Calculated properties

[rev-vdW-DF2] low-cristobalite SiO2(101) (single-silanol coverage: 4.9 nm⁻²), band of the Mo-Cl stretch of Cl bonded to Mo (mixed with the Mo-S stretch of SH bonded to Mo; one mode per cell) at the reacting site after the step O-MoOCl3* + H2S → O-MoOCl2(SH)* + HCl (earlier: MoOCl4 binds at O-H and loses Cl as HCl), cell area 1.6 nm² (remark: the product may have lower forms): mean bond length ⟨r⟩ of the stretching bonds = 2.344 angstrom